Task: estimate the r²SCAN (Freysoldt) result for a four-coordinate vacancy with one La neighbor in the polar phase of HfO2 at a relative chemical potential Δμ(O) of −2 eV (remark: Fermi level 2 eV below the conduction edge).
Answer: defect formation energy 3.90 eV